Computed values

With r2SCAN+rVV10, we obtain for UBr₃F (C2/m) a mh* (3° from a) of 8.9 m_e, a m*h,b of 14 m_e and a hole effective mass at 3° from the normal to the ab plane of 21 m_e.
Calculations on SnTlSe₃ (P1̄) with r2SCAN+rVV10 yield a Bader volume averaged over Tl sites of 31.9 Å³, a Bader volume averaged over Sn sites of 18.6 Å³ and a Bader volume averaged over Se sites of 31.8 Å³.
Calculations on AlZn₂CuS₄ (I4̄2m) with GW (G0W0@r2SCAN) yield a Z factor at the valence band edge of 0.73 and a renormalisation factor Z at the conduction-band minimum of 0.81.
Calculations on ZrNiPdAl (P-3m1) with r2SCAN yield an absorptive part of the interband relative permittivity at 3 eV of 18 and an absorptive part of the interband relative permittivity at 5 eV of 9.1.
Calculations on SrAg2Se2 (R-3m) with r2SCAN + spin-orbit coupling yield a valence-band spin-splitting energy of 0.00 meV, a valence-band spin-splitting strength αv of 0.00 eV Å, a conduction-electron spin splitting of 0.00 meV and a spin-splitting coefficient α for conduction electrons of 0.00 eV Å.
With r2SCAN+rVV10, we obtain for IrLa₃Se₂ (Fddd) an atomic volume of 28.1 Å³/atom.
With r2SCAN+U, we obtain for NpRb₂CsF₈ (I4̄m2) a net magnetic moment μ of 0.17 μB/atom.
Calculations on Ni₂₀V₃B₆ (Fm3̄m) with r2SCAN yield an atomic volume of 9.6 Å³/atom.